- WGeSi (I4mm), neutral W vacancy, biaxially strained by -1% in the (001) plane, cell of 27 atoms: r²SCAN density of electronic states g(E) within roughly 0.4 eV on either side of the Fermi level 0.183 states/eV per atom
- Li3InCo2O6 (C2/m): revPBE elastic Debye temperature θD 524.0 K
- AlIn5P3As3 (Pm): PET-OMAD-S (machine-learned potential) K0 61 GPa
- Sc2AlN3 (I4/mmm), (0 0 1) face, slab thickness = 13.1 Å: PW91 CBM depth below vacuum 2.9 eV
- In2GaSb3 (P3m1): GGA-PBEsol elastic constant C44 20.42 GPa
- 4H-Ge (P63/mmc), (0001) face, 13.4 Å slab, dangling bonds saturated with H: GGA-PBE surface energy referenced to the bulk and molecular H2 0.258 J/m^2
- PtPdGeSi (Pmn21): PET-OMat-S (machine-learned potential) formation energy per atom -0.5 eV/atom
- Pt2GeSi (P21/m): GGA-PBE (remark: without LO-TO splitting) highest-frequency Γ mode without LO–TO splitting 376 cm⁻¹